DFT results

OH-terminated wz-CoO(0001), 5.7 bridge-bonded OH per nm², a model for cobalt's native oxide, H2 adsorbed on a full inhibitor layer of 3-hexyne (bound by hexyne + H* → C6H11*; 2.8 per nm²), A = 1.40 nm², P = 10 Pa by transition-state theory on optB88-vdW//r2SCAN+rVV10 (remark: r2SCAN+rVV10 missed its lab check on layers' densities and losses; this method nearly closes the oxide's gap) => common logarithm of the fraction of sites occupied by the intact molecule at equilibrium at 250 °C, disregarding reactions -6.0